DFT results

C15 ZrCr2
functional: rVV10
a: 7.169 Å
measured: a = 7.193 Å (MgCu2 type)